MgCdHg3S5(11-20) slab in R3m, 8.3 Å thick
functional: PBEsol+D3
ionization energy: 5.65 eV

Cd2HgSe3 in R3, neutral Cd on the Hg site (site 2 of 2), 24-atom host supercell, chemical potentials taken from the elemental phases
functional: MACE-MPA-0 (machine-learned potential)
formation energy: -0.86 eV

Ag5Cu2 in I4/mmm
functional: GGA-PBEsol
theoretical band gap: 0.00 eV

V2Ti2O7 in P-1
functional: LDA
net magnetic moment: 0.36 μB/atom

Mg2Cd3S3Se2(11-20) slab in R3m, 6.2 Å thick
functional: PBEsol+D3
electron affinity: 3.54 eV

RbBS3(001) slab in P2_1/c, 5.6 Å thick
functional: HSE
surface energy: 0.22 J/m2

Al5GaSi6P6 in Cm
functional: BEEF-vdW
volume: 20.8 Å³/atom

Y3Ag4InS8 in C2/m, Hg substituting for Ag (site 1 of 3), 1 in 8
functional: r²SCAN
remark: doubtful: the moment doesn't fit the electron count, so bands are partly filled on this k-mesh
net spin moment of the cell: 0.556 μB
largest spin moment on one atom: 0.097 μB

Ag4Te11SI4 in P1, intermediate defect pair
functional: HSE
lattice constant a: 10.39 Å
lattice constant b: 10.14 Å
lattice constant c: 16.22 Å
shortest distance between the two S atoms: 3.678 Å

ZrTi2Ru3(110) slab in P4/mmm, 4.4 Å thick
functional: PET-MAD-S 1.6 (machine-learned potential)
surface energy: 2.41 J/m2

TaPt3 in Pmmn
functional: r²SCAN
density of states within about 0.4 eV of the Fermi level: 0.502 states/eV per atom

Y2ScAlN4(010) slab in C2/m, 8.1 Å thick
functional: HSEsol
theoretical smallest direct gap: 1.591 eV

CaSiN2 in I-42d, (110) surface, 9.2 Å film
functional: GGA-PBEsol
ionization energy: 4.53 eV

ScInZnSe3 in Cmcm
functional: GGA-PBEsol
lowest optical phonon at the zone centre (negative if imaginary): 23.17 cm⁻¹

hexagonal lanthanum(III) bromide(0001) slab in P6_3/m, 15.6 Å thick
functional: HSE
ionization energy: 7.28 eV

Mo3WReS9Te in Cm
functional: HSE06+D3(BJ)
formation energy: -0.85 eV/atom

Zr2MoSi6(001) slab in C222, 13.4 Å thick
functional: HSE
remark: doubtful: it includes the strain energy of another functional's geometry
surface energy: 1.82 J/m2

Ag2ZnCl4 in I-4, Se dopant on a Cl site, x_Se = 12.5%
functional: r²SCAN
lattice constant a: 5.714 Å
change in volume per atom: -0.762 %

CrNi5 in P4/mmm
functional: SevenNet-l3i5 (machine-learned potential)
lowest optical phonon at the zone centre (negative if imaginary): 98.85 cm⁻¹

AuSi7C8 in Cm, far configuration
functional: r2SCAN+rVV10
remark: doubtful: it includes the strain energy of another functional's geometry
interaction energy of the pair (negative for attraction): -1.653 eV

TcCl3 in C2/m, sheet, 2 layers
functional: PBEsol+DMFT
largest lasting moment of a d shell in the paramagnet: 0.770 μB
largest instantaneous moment of a d shell: 1.681 μB
mass enhancement of the quasiparticles: 1.923

NiFe2Se4(001) slab in C2/m, 5.2 Å thick
functional: LDA
density of states within about 0.2 eV of the Fermi level: 0.725 states/eV per atom
spin polarisation near the Fermi level: -0.64 %
largest spin moment on one atom: 0.414 μB

In2GaAsSb2(100) slab in I-4m2, 11.0 Å thick
functional: HISS+SOC
theoretical band gap: 1.14 eV

MoAs (molybdenum monoarsenide) in P-6m2, (11-20) face, 10.0 Å thick
functional: HSE
density of states within about 0.2 eV of the Fermi level: 0.612 states/eV per atom

Be2CuGaSe4 in I-42m
functional: LDA
hole mass (harmonic mean over directions): 0.328 m_e

HfTi2N3 in C2/m
functional: GGA-PBEsol
density of states within about 0.4 eV of the Fermi level: 0.383 states/eV per atom

Be3CdZn3S7 in R3m, neutral vacancy on the Zn sublattice (site 2 of 3), 42-atom host supercell, chemical potentials taken from the elemental phases
functional: r2SCAN+D4
remark: doubtful: it includes the strain energy of another functional's geometry
formation energy: 4.43 eV

Hf2Sn in I4/mcm
functional: LDA
remark: doubtful: it includes the strain energy of another functional's geometry
formation energy: -0.29 eV/atom

Ba2NbIrO6 in Fm-3m, Rb dopant on a Ba site, 1 out of 6
functional: OFR2
theoretical widest gap near the Fermi level: 1.201 eV
theoretical gap between filled and empty levels: 0.000 eV

Sc2ZrCoCu2Al3 in Amm2
functional: HSE
density of states within about 0.4 eV of the Fermi level: 0.622 states/eV per atom

MgCu2SiSe4 in I-42m
functional: GGA-PBEsol
bulk modulus: 68 GPa

Sc2V3O8 in C2/m, (100) surface, 9.9 Å film
functional: r²SCAN
mean distance to the nearest neighbour: 1.936 Å
distance between the film's outermost nuclei: 8.589 Å
shortest distance between two atoms: 1.885 Å